## Ge2STe [Cm], +1.5% biaxial strain in the (100) plane, other dimensions held
SevenNet-l3i5 (machine-learned potential) results
remark: doubtful: it relaxed to a cell whose proportions differ from the given one's by over 8%
lowest zone-center optical phonon frequency (negative if imaginary): 48.07 cm-1

## Ir2NiGa [P4/mmm]
HSE06 results
lowest zone-center optical phonon frequency (negative if imaginary): 86.72 cm-1